DFT results

r²SCAN gives the barium silver arsenide BaAg2As2 (space group I4/mmm) a ΔE_f of -0.58 eV/atom.

r2SCAN+U predicts that the gadolinium chromium oxide GdCrO4 (space group I4_122) has a ΔE_f of -2.75 eV/atom.

r²SCAN gives RbYO2 (space group R-3m) a ΔE_f of -2.96 eV/atom.

r2SCAN+rVV10 predicts that the potassium mercury tin selenide K2HgSnSe4 (space group I-42m) has a ΔE_f of -0.88 eV/atom.